(NO)F·4HF (Cc) / r²SCAN+rVV10 / volume: 10.7 Å3/atom
Sm3ThP4 (Cmmm) / Meep, on r²SCAN / WGP extinction ratio at 365 nm: 23.4 dB / optical transmission through the wire-grid polarizer (WGP) at 365 nm: 67 %
Ti5O9 (P1) / r²SCAN+U / density ρ: 4.24 g/cm^3; vs lab value: Ti5O9 (triclinic, P-1): density = 4.31 g/cm³ (X-ray density)
rhombohedral GeSe (R3m) / r²SCAN+rVV10 / density ρ: 5.49 g/cm^3 / decomposition energy ΔEd (compound minus competing phases): 54 meV atom⁻¹ / cohesive energy (E_coh): 3.57 eV per atom; vs lab value: GeSe (Pnma): cohesive energy = 642 kJ/mol, or 3.33 eV per atom (heats of formation); GeSe (orthorhombic, Pnma): density = 5.6 g/cm³ (298 K)
MgHgCd (I4mm) / r²SCAN+rVV10 / modulus of rigidity (G): 17 GPa / E: 46 GPa
Ruddlesden–Popper Ba3Zr2O7 / DFT-r2SCAN / lattice thermal conductivity along the most conductive direction at room temperature (BTE, r2SCAN): 3.71 W/m-K
chalcopyrite CaGeN2 / DFT-r2SCAN / volume: 13.1 Å3/atom
CoFe2Se2S (Pmmn) / DFT-r2SCAN / largest local moment: 3.09 Bohr magnetons / saturation magnetization: 0.00 T / energy of the lowest non-ferromagnetic order relative to the ferromagnetic state: -283 meV per magnetic atom
beta′-MoO3 / r²SCAN+U / modulus of rigidity (G): 42 GPa / E: 90 GPa
YGaAlN3 (Cc) / DFT-r2SCAN / magnetization M: 0.00 μB per atom
TiV5Si2 (P-4m2) / DFT-r2SCAN / heat of formation: -0.47 eV per atom
L12-ordered CoPt3 / r²SCAN, Reuss's bound at 300 K / bulk modulus in the Reuss approximation at room temperature from the r2SCAN meta-GGA: 232.5 GPa
La4BiPdSe3 (R3m) / r²SCAN+rVV10 / magnetization M: 0.00 μB per atom
Mo3Sb4AsTe2 (I4/mmm) / r²SCAN+rVV10 / modulus of rigidity (G): 86 GPa / E: 210 GPa
Ni-diopside (CaNiSi2O6) / r²SCAN+U / density ρ: 3.81 g/cm^3 / decomposition energy ΔEd (compound minus competing phases): -15 meV atom⁻¹
Ga4Si2As2TeSe3 (P3m1) / vdW-DF3-opt2 / volume: 24.9 Å3/atom